Calculated properties

At the DFT (r2SCAN) level, Ag2GeHgSSe2Te (space group P1, #1) (remark: doubtful) shows a mh* (harmonic average over directions) of 0.689 m0.